| Compound | System | Functional | Remark | Energy of the initial state relative to the neutral passivated site alone [eV] | Energy of the transition state relative to the neutral passivated site alone [eV] | Energy of the final state relative to the neutral passivated site alone [eV] |
|---|---|---|---|---|---|---|
| DB_As (back bonds to 2 Ga + 1 Al) near the Al2O3/GaAs interface on the As-terminated (001) face of GaAs | 1.0 Å into the GaAs from interface 2, the lower As-terminated (001) face of GaAs against Al2O3, total charge 0, reaction: As-H → bare As + H on a nearby anion | HSE | one path at one site in one model; not checked against measurements | 0.04 | 1.86 | 1.29 |